AgCd2GaSe2S2 (space group Cm), temperature: 300, mass of: Ag, mass: 63.5 / Boltzmann equation in r2SCAN+rVV10, with Ag's mass set to 63.5 / coherence fraction κC/(κP + κC) at 300 K from r2SCAN BTE calculations with one element's mass modified 9.88 % / four-phonon contribution to the total scattering rate of heat-carrying phonons at 300 K with one element's mass modified (BTE, r2SCAN) 30.2 % / mean free path Λ50 at which the normalized cumulative κ_lat reaches 0.5 (r²SCAN BTE, one element's mass modified, T = 300 K) 14.3 nm / κL along a at 300 K (BTE, r2SCAN, one element's mass modified) 0.89 W/(m·K) / b-axis lattice thermal conductivity at 300 K (BTE, r2SCAN) with the atomic mass of one element changed 1.38 W/(m·K) / κph ∥ c (300 K, phonon BTE, DFT-r2SCAN, modified mass for one element) 1.11 W/(m·K)
Ba4Ga3Si (space group Amm2) / optB86b-vdW / density 4.90 g/cm^3 / formation energy ΔEcp relative to the most competing phases 37 meV atom⁻¹ / density of states at the Fermi energy 1.10 per eV per atom